Simulation summary

the reaction Mo(CH2CHCHCH2)2* → Mo(CH2CHCHCH2)* + CH2CHCHCH2* on Mo(110) by optB88-vdW//rev-vdW-DF2 (remark: the same calculation in rev-vdW-DF2 missed its lab check; the barrier may be too low, as DFT didn't follow the whole path; the barrier may be far too high, as the path may not begin at the reactant's lowest pose) => E$_{TS}$ − E$_{IS}$, with the adsorbed reactant as initial state 0.75 eV
the reaction cyclo[CH(O)CHCHCH2CHCH]* → cyclo[CH(O)CHCHCHCHCH]* + H* on Rh(100) by optB88-vdW//rev-vdW-DF2 (remark: the same calculation in rev-vdW-DF2 missed its lab check) => E$_{TS}$ − E$_{IS}$, with the adsorbed reactant as initial state 0.56 eV
SiH$_{4}$* → SiH$_{3}$* + H* on CsCl-type RuSi(110), Ru/Si termination, 6.2 CO per nm² precoverage, 0.97 nm² cell by optB88-vdW//rev-vdW-DF2 (remark: the same calculation in rev-vdW-DF2 missed its lab check on clean surfaces' barriers; it may split as it lands) => E$_{TS}$ − E$_{IS}$, with the adsorbed reactant as initial state 0.64 eV
CF$_{3}$CHCHC(CF$_{3}$)O* → CF$_{3}$CCHC(CF$_{3}$)O* + H* step on a θ-CuAl$_{2}$(101) slab with mixed Al/Cu termination by optB88-vdW//rev-vdW-DF2 (remark: the same calculation in rev-vdW-DF2 missed its lab check; the surface itself rearranges) => E$_{TS}$ − E$_{IS}$, with the adsorbed reactant as initial state 1.38 eV
the reaction Ru(hfac)2(CO)2* → Ru(CF3C(O)CC(CF3)O)(hfac)(CO)2* + H* on Ru(0001) precovered with 0.6 hfac per nm², 1.59 nm² cell, hfac: hexafluoroacetylacetonate by optB88-vdW//rev-vdW-DF2 (remark: the same calculation in rev-vdW-DF2 missed its lab check on clean surfaces' barriers; an adsorbed state may be short-lived) => E$_{TS}$ − E$_{IS}$, with the adsorbed reactant as initial state 0.95 eV
the reaction Ir(acac)3* → Ir(CH3C(O)CC(CH3)O)(acac)2* + H* on Ir(111) precovered with 3.1 C2H5 per nm², 1.61 nm² cell, acac: acetylacetonate by r2SCAN+rVV10//rev-vdW-DF2 (remark: the same calculation in rev-vdW-DF2 missed its lab check on clean surfaces' barriers; the barrier may be too high, as the path starts above the reactants' lowest state) => E$_{TS}$ − E$_{IS}$, with the adsorbed reactant as initial state 0.61 eV, transition-state destabilisation relative to the clean surface, both energies referenced to the gas (positive = less stable) 1.11 eV
reaction Zr(CH3CH(CH2)CH3)I3* → Zr(CH3C(CH2)CH3)I3* + H* on Al-terminated D023-ZrAl3(110) by r2SCAN+rVV10//rev-vdW-DF2 (remark: the same calculation in rev-vdW-DF2 missed its lab check; the barrier may be too low, as DFT didn't follow the whole path) => E$_{TS}$ − E$_{IS}$, with the adsorbed reactant as initial state 0.53 eV
SiH$_{2}$Br$_{2}$(a) → SiHBr$_{2}$(a) + H(a) step on the C49-TiSi$_{2}$(021) slab terminated by Si (bulk cell with a < c < b) by r2SCAN+rVV10//rev-vdW-DF2 (remark: the same calculation in rev-vdW-DF2 missed its lab check; the path may rise further; only an estimate, as no saddle converged) => E$_{TS}$ − E$_{IS}$, with the adsorbed reactant as initial state 0.31 eV, E$_{TS}$ relative to the gas-phase reactant -0.07 eV
surface SiH$_{3}$N(CH$_{3}$)$_{2}$ splitting into N(CH$_{3}$)$_{2}$ and SiH$_{3}$, all adsorbed, on Ni/Si-terminated NiSi(111) precovered with 6.9 Cl per nm², 1.16 nm² cell by rev-vdW-DF2 (remark: this method missed its lab check on clean surfaces' barriers; the layer rearranges into a higher form than its reference, and a lower one may exist; only an estimate, as no saddle converged) => E$_{TS}$ − E$_{IS}$, with the adsorbed reactant as initial state 1.40 eV, E$_{TS}$ relative to the gas-phase reactant 0.66 eV
decomposition of adsorbed SiHBr$_{2}$ to adsorbed SiHBr and adsorbed Br on the silicon-terminated (10-11) face of hexagonal MoSi$_{2}$ by RPBE//rev-vdW-DF2 (remark: the surface itself rearranges; a bond is so stretched that an adsorbate may be little more than its pieces; the path may not begin at the reactant's pose) => E$_{TS}$ − E$_{IS}$, with the adsorbed reactant as initial state 0.29 eV
SiCl$_{4}$* → SiCl$_{3}$* + Cl* on Co/Si-terminated CoSi(100) with 1.3 iPr-amd per nm², 1.56 nm² cell, iPr-amd: N,N'-diisopropylacetamidinate by r2SCAN+rVV10//rev-vdW-DF2 (remark: the same calculation in rev-vdW-DF2 missed its lab check on clean surfaces' barriers; DFT didn't follow the whole path; the slab's lower magnetic state isn't used) => E$_{TS}$ − E$_{IS}$, with the adsorbed reactant as initial state 0.56 eV
reaction HfHCpCl* → HfH(Cp)* + Cl* on Hf/N-terminated HfN(100) by RPBE//rev-vdW-DF2 => E$_{TS}$ − E$_{IS}$, with the adsorbed reactant as initial state 0.89 eV
splitting of chemisorbed CH$_{2}$CH into adsorbed CH$_{2}$C and a hydrogen adatom on Al-terminated NiAl(100) by rev-vdW-DF2 (remark: this method missed its lab check) => E$_{TS}$ − E$_{IS}$, with the adsorbed reactant as initial state 1.43 eV
the reaction SiH3CH3* → SiH2CH3* + H* on Si-terminated CoSi2(111) precovered with 9.9 Cl per nm², 1.12 nm² cell by rev-vdW-DF2 (remark: this method missed its lab check on clean surfaces' barriers; the surface itself rearranges; the layer has a lower arrangement that the search missed; the layer rearranges into a higher form than its reference, and a lower one may exist; may include a further rebuilding of the surface) => E$_{TS}$ − E$_{IS}$, with the adsorbed reactant as initial state 2.30 eV
SiHCl$_{3}$(ads) → SiHCl$_{2}$(ads) + Cl(ads) on Si-terminated NbSi$_{2}$(10-12) at an Cl precoverage of 9.1 nm⁻², 1.53 nm² cell by r2SCAN+rVV10//rev-vdW-DF2 (remark: the same calculation in rev-vdW-DF2 missed its lab check on clean surfaces' barriers; the surface itself rearranges; the layer rearranges into a lower form than its reference; an adsorbed state may be short-lived; the layer has a lower arrangement that the search missed; counts from the reactant's rearranged layer; the top may be too high, as its layer is in a higher form than the reactant's; the search may have missed a lower arrangement of the layer; may include a further rebuilding of the surface) => E$_{TS}$ − E$_{IS}$, with the adsorbed reactant as initial state 2.22 eV
CH$_{3}$CHCH$_{2}$* → CH$_{3}$CHCH* + H* on Si/Ti-terminated Ti$_{5}$Si$_{3}$(0001) by optB88-vdW//rev-vdW-DF2 (remark: the same calculation in rev-vdW-DF2 missed its lab check; the program warned about an electronic state) => E$_{TS}$ − E$_{IS}$, with the adsorbed reactant as initial state 0.78 eV, E$_{TS}$ relative to the gas-phase reactant -1.03 eV
RuCl(CO)$_{3}$* → Ru(CO)$_{3}$* + Cl* on Al/Ru-terminated RuAl(110) by RPBE//rev-vdW-DF2 (remark: the top lies below the separated reactants or products) => E$_{TS}$ − E$_{IS}$, with the adsorbed reactant as initial state 0.02 eV
the reaction Mo(HBr)(NH2)Br* → Mo(NH2)Br* + HBr* on Mo/N-terminated β-Mo2N(001) by rev-vdW-DF2 (remark: this method missed its lab check) => E$_{TS}$ − E$_{IS}$, with the adsorbed reactant as initial state 0.13 eV
decomposition Si(CH$_{3}$)$_{2}$(CHCH$_{2}$)* → Si(CH$_{3}$)(CHCH$_{2}$)* + CH$_{3}$* on CuAl(001) in its η2 phase (Al/Cu-terminated, axes b < c < a) by RPBE//rev-vdW-DF2 (remark: the saddle has no imaginary mode on a rigid slab; the surface itself rearranges) => E$_{TS}$ − E$_{IS}$, with the adsorbed reactant as initial state 1.20 eV
Cl loss from adsorbed IrCl(CO)$_{3}$ to give Ir(CO)$_{3}$* and Cl* on the Al/Ir termination of IrAl(110) in the presence of preadsorbed Ir (15.6 atoms nm⁻²), 1.02 nm² cell by optB88-vdW//rev-vdW-DF2 (remark: the same calculation in rev-vdW-DF2 missed its lab check on clean surfaces' barriers; it may split as it lands) => E$_{TS}$ − E$_{IS}$, with the adsorbed reactant as initial state 0.11 eV